First-principles data

Within HSE06 hybrid DFT, F replacing O in ferroelectric lithium metatantalate (remark: a further charge may be stable; this method missed its lab check) is found to have a highest stable charge state of 1 e and a lowest stable charge state q of 0.00 e.
An In atom (bonded to 5 O at 2.05 to 2.48 Å) in amorphous In-Ga-Zn oxide (In:Ga:Zn = 2:1:1) (defect-free, quenched sample 4) was studied in HSE06 on r2SCAN geometries (remark: such values missed their lab check, which had only other elements; a learned potential made the glass), where its C_Q(¹¹⁵In) equals -312 MHz.
Within rev-vdW-DF2, the elementary reaction CH3NH* → CH3* + NH* on the Sc–Si termination of ScSi(010) (indices for a cell with c < a < b) is found to have a C-N bond length in the transition state (breaking bond) of 2.16 Å, an imaginary frequency of the transition state (magnitude, rigid slab) of 512 1/cm, a Bader charge on the adsorbate in the transition state (net) of -1.14 e and a ZPE(TS) − ZPE(reactant state) of -0.15 eV.
Within HSE06 ΔSCF on r2SCAN+rVV10 geometries, a Cl atom (in Cl3Sn; bonded to Sn; one of 3 alike) of reacted SnCl4 (split into Cl3Sn (on Si) and Cl (on Si)) on Si(100)-(2×1), with one H on each dimer atom (coverage 0.85 per nm²) (remark: not checked against measurements; other products may be lower) is found to have a Cl 2p3/2 CLS vs. Sn-bonded Cl in gas-phase SnCl4 of -2.95 eV.